AgZrTa (Cmme) was studied in TM (remark: doubtful: it includes the strain energy of another functional's geometry), where its E_f equals 0.05 eV per atom.
Within PET-OMAD-S (machine-learned potential), CaCd2La (Fm-3m) is found to have an incompressibility of 42 GPa.
Within r2SCAN, ReCoGe (P63/mmc) is found to have an E_f of 0.29 eV per atom.
Within M11, silver metaborate (Cc) is found to have a computed bandgap energy of 8.43 eV.
Ag2Tl (Cm) was studied in PBEsol, where its incompressibility equals 66 GPa.
Within PET-MAD-S 1.6+D3(BJ) (machine-learned potential), Al4TeSe2S (Pm) is found to have an E_f of -0.76 eV per atom.
Within PBEsol, V2Nb3N5 (P-6m2) is found to have a crystal density of 7.644 g/cm³, a mean nearest-neighbour distance of 2.144 angstrom, a unit cell dimension a of 2.860 angstrom, a lattice parameter c of 13.82 angstrom and a mean V-site bond distance (CN = 6) of 2.095 angstrom.
Sn2PbSiO8 (Cmm2) was studied in PET-OMAD-S (machine-learned potential), where its mean atomic volume equals 11.4 Å3/atom.
CaZnBr2 (R-3m) was studied in r2SCAN, where its hole effective mass (harmonic mean over directions) equals 1.399 m0.
Within WC, Li2HgGeS2Te2 (Fmm2) (remark: without LO-TO splitting) is found to have an ω_max(Γ) of 476 cm^-1.
Within PBEsol, Zn2HfSiO6 (R3) (remark: without LO-TO splitting) is found to have an ω_max(Γ) of 789 cm^-1.
Within PBEsol, CuAl7 (Fmmm) (in the unit cell of AgAl7) is found to have an electron-phonon coupling strength λ of 0.628 and a mean free path le of conduction electrons at 300 K of 9.806 nm.